| compound | space group | system | functional | remark | V_LDA [Å3/atom] | formation energy in the local density approximation [eV per atom] |
|---|---|---|---|---|---|---|
| ScP₂ | No. 14 | compare: mixture | LDA | - | 15.93 | -1.065 |
| Cu3ScAl4O12 | Im-3 | compare: mixture | LDA | - | 8.53 | -2.455 |
| ordered Au₃Se₀.₅S₁.₅ | No. 1 | compare: mixture | LDA | - | 22.06 | 0.036 |
| CaSi(OH)₆ | No. 146 | compare: mixture | LDA | - | 7.61 | -1.978 |
| NaInF4 | I41/amd | compare: structure | LDA | - | 11.45 | -2.809 |
| CaTmNiGe3 | Cmmm | compare: mixture | LDA | 4f levels left out | 18.61 | -0.713 |